Computed values

*N2H4 → *NH2NH + *H on CH2CHCH2*-precovered Rh(211), 2.8 CH2CHCH2* nm⁻² (periodic surface cell of 1.07 square nanometres) was studied in rev-vdW-DF2 (remark: this method missed its lab check on clean surfaces' barriers), where its forward barrier E_a,fwd, referenced to the adsorbed reactant equals 0.72 eV and its transition-state destabilisation relative to the clean surface, both energies referenced to the gas (positive = less stable) equals 0.48 eV.
*Ir(CH2CHCH2)3 → *Ir(CH2CHCH2)2(CH2CCH2) + *H on NH*-precovered Ir(211), 7.7 NH* nm⁻² (periodic surface cell of 1.82 square nanometres) was studied in RPBE//rev-vdW-DF2 (remark: the reactant is unbound in this method, so this means little), where its forward barrier E_a,fwd, referenced to the adsorbed reactant equals 0.89 eV.
Within RPBE//rev-vdW-DF2, bond cleavage in Si2H6* to yield SiH3SiH2* and H* on Mo(110) with an acetylacetonate adlayer of 2.3 ligands nm⁻² (1.75 nm² cell, acac: acetylacetonate) (remark: it may split as it lands; the layer has a lower arrangement that the search missed; further bonds break past the saddle) is found to have a forward barrier E_a,fwd, referenced to the adsorbed reactant of 0.03 eV.
the reaction Ru(C6H6)(tmm)* → Ru(CH2C(CH)CH2)(C6H6)* + H* on Ru(0001) precovered with 3.1 tmm per nm² (1.59 nm² cell, tmm: trimethylenemethane) was studied in r2SCAN+rVV10//rev-vdW-DF2 (remark: the same calculation in rev-vdW-DF2 missed its lab check on clean surfaces' barriers), where its forward barrier E_a,fwd, referenced to the adsorbed reactant equals 2.16 eV and its transition-state energy relative to the gas-phase reactant equals 1.52 eV.